Simulation summary

Formula; Space group; System; Method; Remark; Result
W_Zn-doped MgZnO2 (Pmc21) at 6.25% site fraction, 1.3×10²¹ W/cm³; -; ordered alloy, periodic array of neutral dopants, at the undoped r2SCAN lattice, site symmetry 1, no spin-orbit coupling; r²SCAN; "not checked against measurements; another form is close in energy, and other methods may prefer it"; "mean energy of the lowest majority-spin W d level in the conduction band (above the valence band edge) 3.61 eV; bottom of the lowest majority-spin W d level in the conduction band (above the valence band edge) 3.54 eV; top of the lowest majority-spin W d level in the conduction band (above the valence band edge) 3.75 eV; filling of the lowest majority-spin W d level in the conduction band 0.0 %; share on W of the lowest majority-spin W d level in the conduction band 65 %"
clean Cu(100); -; C atom (bonded to 2 H, C and S) of intact adsorbed EtSH, coverage 0.99 per nm²; r2SCAN ΔSCF on r2SCAN+rVV10 geometries; its lab check passed, but had no case like this; core-level C 1s binding energy (from the Fermi level, calibrated to one measured line) 285.53 eV
chlorinated m-HfO2(-111) with 9.2 Cl/nm²; -; reaction Hf* + dmpe(g) → Hf(dmpe)* (dmpe = 1,2-bis(dimethylphosphino)ethane) at a top Hf atom (originally bonded to 4 O and 3 Cl), 1.31 nm² cell; HSE06-D3(BJ)//r2SCAN+rVV10; "not checked against measurements; includes the strain of a crowded layer; may include a rearrangement of the surface"; reaction energy of the ligand's uptake -2.30 eV
α-cristobalite SiO2(101) with 4.9 single silanols per nm²; -; "C atom (in C4H10O2Sb; bonded to 2 H, O and C; C-O 1.44 Å, C-C 1.51 Å) of the adsorbed product of the step O-H* + Sb(OEt)3 → O-Sb(OEt)2* + EtOH, coverage 0.61 per nm²"; PBEsol ΔSCF on r2SCAN+rVV10 geometries; "its lab check passed, but had no case like this; the product may have lower forms; less sure, as electrons probably drifted into a level that the hole pulls down"; core-level C 1s binding energy (from the vacuum level of the adsorbate-free surface, calibrated to one measured line) 292.00 eV
amorphous mixed oxide of indium, gallium and zinc in the atomic proportions 2:1:3; -; "12 O atoms (those within 4 Å of the defect) at an O vacancy (charge 0; the missing O was bonded to 2 In and 1 Zn; nearest metals Zn at 1.3 Å, In at 2.1 Å, In at 2.2 Å, Ga at 2.9 Å and Ga at 3.0 Å)"; r²SCAN; "not checked against measurements; a learned potential made the glass"; mean initial-state O 1s binding-energy shift (relative to the same atoms without the defect) 0.02 eV
silicon-I; -; (Te_Si–Ge_Si) defect complex, net spin 1 μB at charge +1 and 0 μB at charge 0; DD-r2SCAN; "depends on the cell's size; such values missed their lab check"; "emission width at 0 K (electron capture at charge +1) 0.05 eV; emission width at 0 K (hole capture at charge 0) 0.05 eV"
gaseous SiH3(NsBu2); -; name: (di-sec-butylamino)silane (DSBAS); G0W0@ωB97X-D3(BJ)//ωB97X-D3(BJ); -; "binding energy of occupied level 1 (counted from the highest, with levels of like energy grouped) 8.3 eV; binding energy of occupied level 2 (counted from the highest, with levels of like energy grouped) 11.1 eV; binding energy of occupied level 3 (counted from the highest, with levels of like energy grouped) 11.7 eV; binding energy of occupied level 4 (counted from the highest, with levels of like energy grouped) 12.1 eV; binding energy of occupied level 5 (counted from the highest, with levels of like energy grouped) 12.4 eV; binding energy of occupied level 6 (counted from the highest, with levels of like energy grouped) 12.6 eV"
inward diffusion of H at the stepped Rh(211) surface; -; the most weakly bound atom of an adsorbed layer of 15.5 H atoms/nm² (11 per cell), with the others left on the surface, from its most stable site up to 2.15 Å deep to that 2.15 to 4.3 Å deep; BEEF-vdW on rescaled rev-vdW-DF2 geometries; not checked against measurements; overall barrier (without zero-point energy) 0.41 eV
Y-alloyed AlN in the layered hexagonal phase (layers held flat, 16.7% Y on cation sites, ordered in full columns along c); -; stress-free, Al40Y8N48 cell; r²SCAN; not checked against measurements; "lattice constant a 3.381 Å; lattice constant c 4.456 Å"
Ti-site co-substituted α-PbO2-type TiO2 (1 La + 1 V, 16-f.u. cell); -; lowest arrangement found, stress-free, space group P1; r2SCAN+rVV10; "not checked against measurements; the α-PbO2-type cell is partly reconstructed; the α-PbO2-type cell's phonons weren't tested"; "shortest lattice constant 4.605 Å; middle lattice constant 4.942 Å; longest lattice constant 5.538 Å; volume per formula unit 31.50 Å³; largest displacement from an ideal site 0.56 Å"
clean GaAs(110) surface; -; "reaction Bi(CH3)3(g) → Bi(CH3)2* + CH3* (dissociative adsorption; Bi(CH3)2 goes to the As atom and CH3 to the Ga atom) at two bonded surface atoms (bare Ga and bare As), 1.35 nm² cell"; r2SCAN+rVV10; not checked against measurements; "adsorption energy before reaction (negative if bound) -0.91 eV; reaction energy (from the separated reactants to the product) -1.60 eV"
single Pt adatom on graphene under 1.5% of biaxial tension; -; -; r2SCAN+rVV10; this method missed its lab check on barriers; hopping diffusion barrier in the easiest direction 0.176 eV
bare TiN(100); -; ordered monolayer of the thiol C7H8S (R-SH → RS* + ½ H2, R = benzyl), 4.48 molecules per nm², 2 per cell; rev-vdW-DF2; not checked against measurements; "reaction energy per molecule (from the uncoated surface and the gas, negative if favourable) -1.49 eV; reaction energy per area (from the uncoated surface and the gas, negative if favourable) -6.7 eV/nm²; work function of the uncoated surface 3.18 eV"
zinc blende gallium(III) phosphide; F-43m; substitutional vanadium on the Ga site, in its lowest form at each charge; DD-r2SCAN; not checked against measurements; "transition level above valence band (0/-1) 1.67 eV; pressure coefficient of the transition level's height above the valence band (0/-1) 9 meV/GPa; pressure coefficient of the transition level's depth below the conduction band (0/-1) -27 meV/GPa"
a 6-atom Al cluster on monolayer MoSe2; -; unreacted with the surface; PBEsol; the same calculation in r2SCAN+rVV10 missed its lab check; energy of the heaped or upright form less the flat-lying form -1.15 eV
β-Si3N4(0001) with 6.0 NH2 and 6.0 NH per nm²; -; band of the symmetric N-H stretch of hydrogen-bonded NH2 bonded to Si (one mode per cell) at the reacting site after the step Ru(dmbd)(CO)3 → Ru(dmbd)(CO)2* + CO (dmbd = 2,3-dimethylbutadiene), 1.5 nm² cell; rev-vdW-DF2; "such values missed their lab check in r2SCAN+rVV10; the product may have lower forms"; harmonic wavenumber 3425 cm-1
bare NiSi (010) substrate (Pnma axes, b < a, c); -; "S atom (in F2S; bonded to 2 F, and to Ni of the surface) of reacted SF4 (split into F2S (on Ni) and 2 × F (on Si)), coverage 0.89 per nm²"; RPBE ΔSCF on r2SCAN+rVV10 geometries; "not checked against measurements; the thin slab distorts; the surface is metastable, as it has a lower form; other products may be lower"; core-level S 2p3/2 binding-energy shift (relative to S bonded to 4 F in gaseous SF4, after adding the adsorbate-free surface's work function) -7.69 eV
cubic RuSi (ruthenium monosilicide); Pm-3m; in hydrostatic tension; r²SCAN; past the first instability in r2SCAN; "hydrostatic tensile stress (at 6% mean linear strain) 32.0 GPa; hydrostatic tensile stress (at 8% mean linear strain) 36.8 GPa; hydrostatic tensile stress (at 10% mean linear strain) 39.6 GPa; hydrostatic tensile stress (at 12% mean linear strain) 41.0 GPa; hydrostatic tensile stress (at 14% mean linear strain) 41.4 GPa; hydrostatic tensile stress (at 16% mean linear strain) 41.1 GPa"
O adsorbed on clean ZrN(100), coverage 1.2 nm⁻²; -; reaction H2O(g) → O(surface) + H2(g), 0.84 nm² cell; r2SCAN+rVV10; "not checked against measurements; a rebuilt layer, which a real surface needn't reach"; mean reaction energy (from zero up to this coverage) -1.15 eV
initially bare cubic TaN(100), then modified (added Cl: 10.4 per nm²); -; recoil ejection of Cl from the surface, kick along the outward normal to the Cl atom, which has 1 Cl-Ta bond to the surface and is outermost, 0.77 nm² cell at 0 K, one trajectory after a recoil of 5.141 eV; r2SCAN molecular dynamics; -; "rise of the Cl (at 9.92 fs) 0.52 Å; rise of the Cl (at 21.26 fs) 1.05 Å; rise of the Cl (at 34.33 fs) 1.57 Å; rise of the Cl (at 49.64 fs) 2.06 Å; rise of the Cl (at 66.46 fs) 2.52 Å; rise of the Cl (at 88.92 fs) 3.02 Å"
wurtzite AlN; P63mc; Be on Al's site next to Ge on Al's site, in its lowest form at each charge; r²SCAN; not checked against measurements; "relaxation volume (charge 0) -3.9 Å³; slope of the formation energy with tensile biaxial strain in the (001) plane (charge 0) 84 meV/%; slope of the formation energy with tensile strain under uniaxial stress along [100] (charge 0, minimum over orientations) 28 meV/%; slope of the formation energy with tensile strain under uniaxial stress along [100] (charge 0, maximum over orientations) 33 meV/%"
near-interface Ga dangling bond with three N back-bonds at SiO2 on both polar faces of GaN; -; 0.7 Å into the GaN from interface 1, the Ga face, (0001), of GaN against SiO2, total charge 0, reaction: among the atoms of Ga-H + HF, a step that breaks Ga-H and F-H and forms Ga-F, Ga-H and H-H; r2SCAN+rVV10; "one path at one site in one model; an end point may not be fully relaxed; the path dips below its start; the path dips below its end; not checked against measurements"; reaction energy (final less initial state) 0.08 eV
thermal ALD of RuAl on Al/Ru-terminated RuAl(110) from Ru(C6H6)(chd), then AlH3(N(CH3)3); -; doses: 10 Pa for 2 s then 100 Pa for 10 s, with 5 s purges, chd: 1,3-cyclohexadiene; a mean-field microkinetic model on r2SCAN+rVV10//rev-vdW-DF2 (worse than guessing on published processes); "this model missed its lab check; the model has no sink for the precursor's carbon, so any that stays limits growth; the slab's lower magnetic state isn't used; the cycles deposit an excess of the co-reactant's metal, with solid AlN favoured; the co-reactant alone keeps depositing its own metal"; "net Al growth per cycle (100 °C) 2.1e+06 atoms/nm²; net Ru growth per cycle (100 °C) 0.00 atoms/nm²; net Al growth per cycle (200 °C) 1.1e+07 atoms/nm²; net Ru growth per cycle (200 °C) 0.00 atoms/nm²"
4H-silicon carbide; -; (O_i–P_C) defect complex, 4H polytype, charge 0, spin 1/2, on the quasi-cubic site of C, about C1 symmetry, nucleus: O with 1 P at 1.56 Å and 1 Si at 1.62 Å, part of the defect, 1.62 Å from the atom with the most spin; r2SCAN on HSE06 geometries; "this charge is never the stable one; probably depends on the cell's size; sensitive to the k-mesh; in a test radical the isotropic part was over 25% off the all-electron value"; "isotropic ¹⁷O hyperfine coupling a -48.3 MHz; axial ¹⁷O hyperfine coupling b (A∥ = a + 2b) -1.21 MHz"
cubic MgO (magnesia); Fm-3m; (N_O–Al_Mg) defect complex, charge +1, spin 1/2, about C2v symmetry, nucleus: Mg with 5 O at 2.10 to 2.11 Å and 1 N at 2.24 Å, 2.24 Å from the atom with the most spin; HSE06; the isotropic part lacks core polarization; "principal ²⁵Mg hyperfine value (smallest in size) 1.88 MHz; principal ²⁵Mg hyperfine value (middle in size) 2.36 MHz; principal ²⁵Mg hyperfine value (largest in size) 2.42 MHz"
alpha-aluminum oxide; R-3c; (H_i–Si_Al) defect complex, net spin 1 μB at charge -1 and 0 μB at charge -2, in a metastable form at charge -1; r²SCAN; "it has rearranged away from the named sites; such barriers missed their lab check, and real ones can be far lower"; "classical capture barrier from the configuration-coordinate curves (electron capture at charge -1) 0.06 eV; Marcus capture barrier (electron capture at charge -1) 0.06 eV; Marcus capture barrier (hole capture at charge -2) 1.66 eV"
an O vacancy near the interface of orthorhombic Hf0.5Zr0.5O2(100) on amorphous Al2O3; -; 4.6 Å into the orthorhombic Hf0.5Zr0.5O2 from interface 2, at a site bonded to 1 Hf + 2 Zr; r²SCAN; "one site in one model; a metastable level in HSE06; the same calculation in HSE06 missed its lab check"; "transition level above valence band of orthorhombic Hf0.5Zr0.5O2 (0/-1) 4.34 eV; transition level above valence band of orthorhombic Hf0.5Zr0.5O2 (-1/-2) 4.27 eV"
gaseous RuMe4; -; name: tetramethylruthenium; binary-encounter-Bethe (BEB) theory on G0W0 levels//ωB97X-D3(BJ); not checked against measurements; "total electron-impact ionization cross section at 50 eV 20.3 Å²; total electron-impact ionization cross section at 70 eV 21.1 Å²; total electron-impact ionization cross section at 100 eV 20.3 Å²; total electron-impact ionization cross section at 200 eV 16.0 Å²; total electron-impact ionization cross section at 500 eV 9.30 Å²; total electron-impact ionization cross section at 1000 eV 5.62 Å²"
an O vacancy near the interface of amorphous Al2O3 on monolayer MoS2; -; 2.6 Å into the amorphous Al2O3 from interface 2, at a site bonded to 3 Al; r2SCAN+rVV10; "one site in one model; shallow levels aren't counted; a nearby site is lower; a lower state of another sort isn't counted; a lower structure may be missing"; "stable charge with the Fermi level at the VBM of monolayer MoS2 2 e; stable charge with the Fermi level at the CBM of monolayer MoS2 1 e"
HF2⁻-induced Si–Si bond breaking in water at SiH-Si underneath the dimer of the H-passivated Si9 cage mimicking Si(100); -; 3 further explicit waters, etchant at 1 mol/L, associative path; ωB97M-V/SMD//B3LYP-D4; "this method missed its lab check; the change with temperature is unreliable"; "Gibbs energy barrier at 80 °C (largest rise from the reactants or any minimum reached first) 112.3 kJ/mol; log10 of the Eyring rate per bond in s⁻¹ (80 °C, 1 mol/L of etchant) -3.7"
SiHCl2 adsorbed on Si-terminated TaSi2(10-12) precovered with 11.8 Si per nm²; -; 1.53 nm² cell; RPBE//rev-vdW-DF2; the same calculation in rev-vdW-DF2 missed its lab check on clean surfaces; formation energy (against HCl(g), SiH4(g) and H2(g)) -1.86 eV
CH3C(CH3)N adsorbed on Al-terminated NiAl(100); -; -; r2SCAN+rVV10//rev-vdW-DF2; the same calculation in rev-vdW-DF2 missed its lab check; formation energy (against CH4(g), NH3(g) and H2(g)) 1.33 eV